Compound & Space group & Case & Theory & ΔH$_f$ [eV per atom] \\
\hline
Ga4 Mo2 Zr1 & I4/mmm, No. 139 & spin-restricted & r2SCAN & -0.34 \\